Calculations on a 5-layer stack of WSe2 in AbA CaC AbA BcB CbC stacking (sites labeled bottom to top, uppercase for anions and lowercase for cations) with r2SCAN+rVV10 (remark: not checked against measurements) yield an Ev(Γ) vs. top-surface vacuum level of -5.102 eV, a share of the VBM partial charge density in layer 1 from the bottom of 2 %, a share of the VBM partial charge density in layer 2 from the bottom of 12 %, a share of the VBM partial charge density in layer 3 from the bottom of 33 %, a share of the VBM partial charge density in layer 4 from the bottom of 42 % and a share of the VBM partial charge density in layer 5 from the bottom of 12 %.